Computed values

Ga2TeSe (#156), two-dimensional structure, 3-layer slab by HSE06@PBE (remark: doubtful) => CBM depth below vacuum 4.14 eV
InAl2GaAs3Sb (Cm), (010) surface, 10.4 Å film by r2SCAN => theoretical direct band gap 1.363 eV
Cd2Zn2S3Te (P3m1), (11-20) surface, 10.1 Å film by PBE0+D3(BJ) => theoretical direct band gap 2.736 eV
HfSiSe (P4/nmm), (100) surface, 5.3 Å film by CHGNet 0.3.0+D3(BJ) (machine-learned potential) => surface energy per unit area 1.60 J/m^2
rock-salt RbH (#225), (110)-oriented surface, 8.4 Å thick by PBEsol => CBM depth below vacuum 0.87 eV
Heusler SnAg2Li (#225), (110)-oriented surface, 4.6 Å thick by PET-OMat-S (machine-learned potential) => surface energy per unit area 0.56 J/m^2
Se (#221) by PBEsol => lattice parameter along the a axis 2.787 Å, ρ 6.058 g cm⁻³, mean NN distance 2.787 Å, mean nearest-neighbour (NN) distance of selenium for a coordination number of 6 2.787 Å [lab value: Se (hexagonal, P3121): density = 4.8 g/cm³ (300 K)]
InGaPSb (R3m) by HSE06+D3(BJ) => theoretical HOMO-LUMO energy gap ΔEHL 0.000 eV